Simulation summary

When a neutral N vacancy (VN) (site 2 of 2) in BN (P$\bar{6}$m2) (48-atom cell, B-rich) is calculated with DFT (LDA) (remark: doubtful: it includes the strain energy of another functional's geometry), the energy of formation is 5.4 eV.

When a neutral Ni vacancy (site 1 of 2) in Ti6Ni7Ga16 (Fm-3m) (29-atom cell, from the pure elements) is calculated with DFT (PBEsol), the energy of formation is 0.9 eV.

We ran rev-vdW-DF2 on a neutral S vacancy (VS) (site 3 of 4) in NbW$_3$S$_8$ (niobium tungsten sulfide) (Pmm2) (24-atom cell, from the pure elements) (remark: doubtful: it includes the strain energy of another functional's geometry) and found that its energy of formation is 3.3 eV.

We ran SevenNet-l3i5 (machine-learned potential) on a neutral Ti vacancy (VTi) (next to 4 C and 2 N) in Ti$_3$CN$_2$ (I4/mmm) (30-atom cell, from the pure elements) and found that its energy of formation is 5.5 eV.